Computed values

Q: What does RPBE//rev-vdW-DF2 give for NiCl2* + H* -> NiCl* + HCl* on Ni (111) (remark: the saddle is only one stage's, and another may be higher; DFT didn't follow the whole path; the top lies below the separated reactants or products)?
A: The energy barrier measured from the isolated adsorbed reactants is 1.43 eV.

Q: What does HSE06 give for an O vacancy with added F near the interface of SiO2 on the polar faces of 4H-SiC (2.6 Å into the amorphous SiO2 from interface 1, the Si face, (0001), of 4H-SiC against SiO2) (remark: one site in one model; not checked against measurements)?
A: The energy required to remove the bound F as a free atom when the Fermi level lies at the 4H-SiC valence band maximum (VBM) is 5.22 eV and the F binding energy Eb (free-atom reference, positive if bound, EF at 4H-SiC midgap) is 4.92 eV.

Q: What does r2SCAN+rVV10 give for the reaction O-SnCl3* + H2O → O-SnCl2(OH)* + HCl (co-reactant's ligand exchange; following O-H* + SnCl4 → O-SnCl3* + HCl; the grafted Sn is bonded to one O and one OH of the surface) on hydroxylated bixbyite In2O3(111), with 3.4 bridging OH per nm² (1.78 nm² cell)?
A: The zero-point vibrational contribution to ΔE_ads in the pre-reaction state is 0.11 eV and the zero-point energy correction to the reaction energy from the separated reactants to the separated products is -0.05 eV.

Task: estimate the r2SCAN+rVV10 result for Na_1 on Ru(0001) (remark: this method missed its lab check on metal adatoms; the program warned about an electronic state).
Answer: adsorption energy relative to the free atom (negative = bound) -2.574 eV

Q: What does PW6B95-D3(BJ)//ωB97X-D3(BJ) give for the gas-phase oxidative addition Mo(EtCp)2 + NH3 → MoH(EtCp)2(NH2) (remark: the same calculation in ωB97M-V missed its lab check on transition metals' reaction enthalpies)?
A: The reaction enthalpy ΔHr (298 K) is -49.7 kJ/mol.

Q: What does HSE06 give for the complex formed by a Ge atom occupying an Al lattice site and a Cl atom occupying an O lattice site in alpha-Al2O3 (charge +1, spin 1/2, about C1 symmetry, nucleus: Ge with 5 O at 1.83 to 2.21 Å and 1 Cl at 2.38 Å, part of the defect and with the most spin) (remark: this charge is never the stable one; the isotropic part lacks core polarization)?
A: The isotropic ⁷³Ge hyperfine constant is -1516 MHz and the b(⁷³Ge) (hyperfine tensor with A∥ = a + 2b) is -2.10 MHz.

Task: estimate the r2SCAN on HSE06 geometries result for the complex formed by a Sc atom occupying a Si lattice site and a Mg atom occupying a Si lattice site in 4H-SiC [#186] (4H polytype, charge +1, spin 2, on the hexagonal site of Si and the quasi-cubic site of Si, about Cs symmetry, nucleus: Sc with 5 C at 2.09 to 2.87 Å, part of the defect, 2.16 Å from the atom with the most spin) (remark: transition-metal guests' couplings missed their lab check; the ground state is unsure).
Answer: a_iso(⁴⁵Sc) 27.0 MHz and anisotropic hyperfine constant b of ⁴⁵Sc (A∥ = a + 2b) 7.55 MHz

Q: What does r2SCAN give for O vacancy near the amorphous Y2O3/amorphous SiO2 interface (5.3 Å into the amorphous Y2O3 from interface 1, at a site bonded to 3 Y, Fermi level at the VBM of amorphous Y2O3, against O2 molecules) (remark: one site in one model; a lower structure may be missing; not checked against measurements)?
A: The formation energy for a defect charge of +2 is 0.30 eV.